DFT results

ScRu2Sn2 (Pmmn) / r2SCAN meta-GGA / average Bader charge of Sc 1.54 e / average Bader charge of Ru -1.04 e / average Bader charge of Sn 0.27 e
intermetallic LaNi5In7 (Imm2, No. 44) / r2SCAN meta-GGA / average Bader charge of La 1.36 e / average Bader charge of Ni -0.37 e / average Bader charge of In 0.07 e
Cs3Cu2Cl7 (Ccce) / r2SCAN+U+rVV10 / average Bader charge of Cs 0.87 e / average Bader charge of Cu 0.99 e / average Bader charge of Cl -0.65 e
Ba2MnPtO6 (P-3m1) / r2SCAN+U / average Bader charge of Ba 1.65 e / average Bader charge of Mn 1.91 e / average Bader charge of Pt 1.44 e / average Bader charge of O -1.11 e
intermetallic SrCaAuSn (F-43m, No. 216) / r2SCAN meta-GGA / average Bader charge of Sr 1.34 e / average Bader charge of Ca 1.39 e / average Bader charge of Au -1.27 e / average Bader charge of Sn -1.46 e
Sc2HfRh3 (Cmmm) / r2SCAN meta-GGA / average Bader charge of Sc 1.58 e / average Bader charge of Hf 1.64 e / average Bader charge of Rh -1.60 e
C4H11B10ClNO3Re (P1, No. 1) / r2SCAN+rVV10 / average Bader charge of Cl -0.73 e
intermetallic CaMg2Zn9 (R-3m, No. 166) / r2SCAN meta-GGA / average Bader charge of Ca 1.34 e / average Bader charge of Mg 1.55 e / average Bader charge of Zn -0.49 e
ScPd5Au2 (Pbam) / r2SCAN meta-GGA / average Bader charge of Sc 1.70 e / average Bader charge of Pd -0.18 e / average Bader charge of Au -0.39 e
intermetallic Nb5VRu4 (C2/m, No. 12) / r2SCAN meta-GGA / average Bader charge of Nb 0.82 e / average Bader charge of V 0.88 e / average Bader charge of Ru -1.24 e
CaSiN2 (Cmce) / r2SCAN meta-GGA / average Bader charge of Ca 1.54 e / average Bader charge of Si 3.15 e / average Bader charge of N -2.35 e
epsilon-InSe (P-6m2, No. 187) / r2SCAN+rVV10 / average Bader charge of In 0.76 e / average Bader charge of Se -0.76 e
Ni4BiSb12 (Im-3) / r2SCAN meta-GGA / average Bader charge of Ni -0.21 e / average Bader charge of Bi 0.13 e / average Bader charge of Sb 0.06 e
intermetallic Y3Pt3InSn2 (Amm2, No. 38) / r2SCAN meta-GGA / average Bader charge of Y 1.75 e / average Bader charge of Pt -1.79 e / average Bader charge of In 0.07 e / average Bader charge of Sn 0.02 e
intermetallic PaSc3Tc3 (R3m, No. 160) / r2SCAN meta-GGA / average Bader charge of Pa 0.59 e / average Bader charge of Sc 1.41 e / average Bader charge of Tc -1.60 e
Sr2Zn3Sn (Fmmm) / r2SCAN meta-GGA / average Bader charge of Sr 1.37 e / average Bader charge of Zn -0.52 e / average Bader charge of Sn -1.17 e